{"formula": "orthorhombic Ni8V3Nb", "sg": "Immm, #71", "xc": "DFT-r2SCAN", "volumetric mass density [g/cm³]": 8.440, "nearest-neighbor distance averaged over all atoms [Å]": 2.445, "a-axis lattice constant [Å]": 4.283, "lattice parameter b [Å]": 7.661, "unit-cell edge length c [Å]": 8.577, "average bond length from Nb to its 10 closest atoms [Å]": 2.537}